DFT results

Within DFT-PBEsol, ZrSiC2 (R3m, No. 160) is found to have a m_e* of 0.49 mₑ.